An O atom (bonded to 3 Ga at 1.86 to 1.88 Å) in In-Ga-Zn oxide (amorphous, 1:4:1 metal atomic ratio) (pristine, quenched model 6) was studied in LAK on r²SCAN geometries (remark: such values missed their lab check; a learned potential made the glass), where its NQCC C_Q for ¹⁷O equals 5.97 MHz. Within DFT-r2SCAN, Tl-doped InP (F-43m, 6.1×10²⁰ cm⁻³, 3.12% of In sites substituted) (periodic supercell, dopant charge state q = 0, undoped r2SCAN+rVV10 cell parameters, site point group -43m) (remark: not checked against measurements) is found to have a mean radius R_1 of the first coordination shell of Tl of 2.592 angstrom, a displacement of the Tl atom from its ideal lattice site of 0.00 angstrom and an average nearest-neighbor distance of the replaced atom in the undoped crystal of 2.549 angstrom. A surface O atom (bonded to 2 Ga, and to Ta of the adsorbate; 1.5 Å below the adsorbate-free surface's top heavy atom) beside the adsorbed product of the step O-Ta(NtBu)(NEt2)2* + H2O → O-Ta(NtBu)(NEt2)(OH)* + HNEt2 (earlier: Ta(NtBu)(NEt2)3 binds at O-H and loses NEt2 as HNEt2) on a-InGaZnO₄ (6.9 OH/nm²) (θ = 0.86 nm⁻²) was studied in r²SCAN+rVV10 (remark: one small patch, and a learned potential made the glass; the surface is metastable, as it has a lower form; the product may have lower forms), where its shortest O-Ga bond distance equals 1.80 angstrom, its longest O–Ga bond length equals 1.83 angstrom and its O–Ta(ads) bond length equals 2.26 angstrom. Pb on B's site in cubic BAs (F-43m) (with the pure elements as reservoirs) was studied in rev-vdW-DF2 with HSE06 band edges (remark: not converged with the cell's size; not checked against measurements), where its energy of defect formation with the Fermi level at the gap centre equals 5.14 eV and its preferred defect charge q with the electron chemical potential at mid-gap equals 1 e. Within transition-state theory on HSE06-D3(BJ)//r²SCAN+rVV10 with a CCSD(T) cluster correction, the reaction Si-H* + SiH3Me → Si-SiH2Me* + H2 (ligand exchange on a hydrogen-ended surface) on Si(100)-(2×1) with a monolayer of hydrogen (one H on every dimerized Si) (computational cell spanning 1.18 nm^2) (remark: not checked against measurements; a lower path may exist) is found to have a log10 surface reaction rate constant (s⁻¹, from the adsorbed state, 300 °C) of -12.3 and a log10 surface reaction rate constant (s⁻¹, from the adsorbed state, 400 °C) of -8.8. Within r²SCAN+rVV10 on rescaled rev-vdW-DF2 geometries, a single Ag-for-Ni substitution 5.0 Å under the mixed Ni–Si termination of NiSi(010) (lattice parameters b < a < c) (remark: the same calculation in rev-vdW-DF2 missed its lab check on pure metals) is found to have a substitution energy ΔE_sub (Ag source: solid Ag, Ni sink: bulk ferromagnetic Ni) of 2.50 eV. Within rev-vdW-DF2, a bilayer of α-In2Se3-type In2Te3 (fourfold side down) on α-In2Se3-type In2Te3 (fourfold side up) sliding from AcBbA BcCaB to AcBbA CaAbC stacking (sites lettered from the bottom, anions in capitals) (remark: the same calculation in r2SCAN+rVV10 missed its lab check; a layer's own planes slip at some shifts, so it may keep its form only by symmetry; sensitive to the choice of valence shells) is found to have a width of a shear stacking boundary according to the Frenkel-Kontorova model of 3.10 nm. iridium interstitial in amorphous Ta₃N₅ (charge q = +2, E_F − E_VBM = E_g/2, mean of the per-cell minimum-energy sites) was studied in DD-PBE0 on r²SCAN geometries (remark: not checked against measurements; a learned potential made the glass; charge or spin leaves the guest in some cells), where its E_sol (ref. free Ir atom) equals -6.78 eV. diffusion of the pair of substitutional Ti and a vacancy on Al sites along the Σ5 (210)[001] symmetric tilt grain boundary in L12 Al3Sc was studied in DFT-r2SCAN (remark: not checked against measurements; not relaxed in its magnetic state), where its segregation energy relative to the same defect in bulk Al₃Sc (negative = favourable) equals -1.21 eV. Within r²SCAN+rVV10, a Cl atom (in ClH2Si; bonded to Si, and to Ti of the surface) of reacted SiH2Cl2 (split into ClH2Si (on O and Ti) and Cl (on Ti)) on bare TiO₂ anatase (101) surface (θ = 0.86 nm⁻²) (remark: other products may be lower) is found to have a length of the Cl–Si bond of 2.14 angstrom, an adsorbate–surface Cl–Ti bond length of 2.76 angstrom and a vertical distance above the highest heavy atom of the adsorbate-free surface of 1.7 angstrom. One NO molecule in porous organosilicate glass (SiCOH) with two methyl groups to three Si (modelled as Si27C18O45H54) (at one cell's bottleneck, centred 3.03 Å from the nearest atom of the undisturbed glass, closest contact O to H 2.99 Å) was studied in rev-vdW-DF2 on r²SCAN+rVV10 geometries (remark: not checked against measurements; the glass is a bond-switching model; the search can miss sites where the gas takes an electron or reacts; a lower path may be missing; the top is approximate, as no saddle converged), where its E_a for permeation (highest transition state on the easiest route through the glass vs. the free gas) equals -0.10 eV and its diffusion activation energy E_D (maximum along the most favourable pathway through the glass, measured from the most stable site) equals 0.13 eV. the protonolysis reaction WF₆(g) + CH₃CH₂OH(g) → W(CH₃CH₂O)F₅(g) + HF(g) was studied in transition-state theory with Eckart tunneling on r²SCAN-D4//ωB97X-D3(BJ) (remark: the same calculation in ωB97M-V missed its lab check on rates), where its log10 rate constant (cm3 molecule-1 s-1, 100 °C, high-P limit) equals -20.4, its log10 rate constant (cm3 molecule-1 s-1, 200 °C, high-P limit) equals -19.2, its log10 rate constant (cm3 molecule-1 s-1, 300 °C, high-P limit) equals -18.4 and its log10 rate constant (cm3 molecule-1 s-1, 400 °C, high-P limit) equals -17.8.